1. gaseous Ir(CO)(PMe3), name: carbonyl(trimethylphosphine)iridium: G0W0@ωB97X-D3(BJ)//ωB97X-D3(BJ) (remark: not checked against measurements) binding energy of occupied level 19 (counted from the highest, with levels of like energy grouped) 33.7 eV
2. antipolar orthorhombic Pbca Hf0.5Zr0.5O2, epitaxial constraint: polar phase (101), biaxial strain +1%, orientation of lowest energy for this phase, 1 SQS, Hf16Zr16O64: PBEsol (remark: not checked against measurements) shortest edge of the pseudocubic cell 5.028 Å, middle edge of the pseudocubic cell 5.085 Å, longest edge of the pseudocubic cell 5.254 Å
3. gas-phase conversion of Cu(acac) into CuH(acac)(OH) by oxidative addition of H2O, acac: acetylacetonate: PW6B95-D3(BJ)//ωB97X-D3(BJ) (remark: the same calculation in ωB97M-V missed its lab check on transition metals' reaction enthalpies; a species has a lower, rearranged form) reaction enthalpy at 298 K 101.9 kJ/mol
4. Cl_O in amorphous In-Ga-Zn-O (In:Ga:Zn = 1:3:2), site-averaged: HSE06 (relaxed in HSE06) (remark: a learned potential made the glass; not checked against measurements; a lower hop is often missed; one hop doesn't show how mobile it is) lowest single-hop barrier (charge +1, Cl moves to another place) 1.41 eV
5. Co(iPr-dad)2 adsorbed on Co/Si-terminated CoSi2(110), iPr-dad: 1,4-diisopropyl-1,4-diazabutadiene: r²SCAN+rVV10//rev-vdW-DF2 (remark: the same calculation in rev-vdW-DF2 missed its lab check on binding energies) harmonic free energy of adsorption at 10 Pa (200 °C) -0.07 eV, harmonic free energy of adsorption at 10 Pa (300 °C) 0.27 eV, harmonic free energy of adsorption at 10 Pa (400 °C) 0.60 eV
6. α-GaN, pair made of a F interstitial defect and substitutional In on the Ga site, charge -1, atom: In with 4 N at 2.12 to 2.13 Å and 1 F at 2.48 Å, part of the defect: PBEsol ΔSCF on r²SCAN geometries (remark: such values missed their lab check, which had only other elements) core-level In 3d binding-energy shift (relative to In on Ga's site at charge 0) -0.39 eV
7. ZrO2 (polar orthorhombic, No. 29) doped with Ge and Sn on 6.25% and 6.25% of the cation sites respectively, stress-free, single Zr28Ge2Sn2O64 special quasirandom structure, collective polarization reversal through the nonpolar tetragonal intermediate: LDA (remark: the same calculation in r2SCAN+rVV10 missed its lab check; real films switch at far lower fields) intrinsic coercive field from the path's steepest slope (forward) 11.9 MV/cm, intrinsic coercive field from the path's steepest slope (backward) 10.4 MV/cm
8. non-crystalline In–Ga–Zn oxide with [In]:[Ga]:[Zn] = 1:1:2, Zn atom (bonded to 4 O; 2.73 Å from the defect) at interstitial H (charge -1; as H on metal; nearest metals Ga at 1.6 Å, In at 2.2 Å, Zn at 2.6 Å, Zn at 2.7 Å and Ga at 3.6 Å): HSE06 on r²SCAN geometries (remark: such values missed their lab check; a learned potential made the glass; usually not the lowest form at this charge; includes a lasting rearrangement of the glass) quadrupole coupling C_Q of ⁶⁷Zn -11.5 MHz
9. the reaction CH3CH2OH* → CH2CH2OH* + H* on Ir(111) precovered with 1.9 (EtCp) per nm², 1.61 nm² cell: optB88-vdW//rev-vdW-DF2 (remark: the same calculation in rev-vdW-DF2 missed its lab check on clean surfaces' barriers; any barrier to entering the layer is left out) energy of the transition state relative to the gas-phase reactant 0.21 eV
10. Zn(C2H5)2 adsorbed on Rh(111) precovered with 1.9 acac per nm², 1.57 nm² cell, acac: acetylacetonate: r²SCAN+rVV10//rev-vdW-DF2 (remark: the same calculation in rev-vdW-DF2 missed its lab check on clean surfaces; an adsorbed state may be short-lived; only a state on top of the layer, and a chemisorbed one may have been missed; it may split as it lands; the slab's lower magnetic state isn't used) adsorption energy (negative if bound) -0.53 eV
11. the reaction CuI* + H* → Cu* + HI* on Al/Cu-terminated η2-CuAl(001) (axes b < c < a): optB88-vdW//rev-vdW-DF2 (remark: the same calculation in rev-vdW-DF2 missed its lab check; no saddle, and the path may rise further) energy of the proposed path's top above the separately adsorbed reactants 2.13 eV
12. bare β-Si3N4(0001), reaction SiH2(NEt2)2 → SiH2(NEt2)* + NEt2* (dissociative adsorption), 1.50 nm² surface cell: r²SCAN+rVV10 (remark: this method missed its lab check on barriers; other bonds change too) reverse barrier 4.41 eV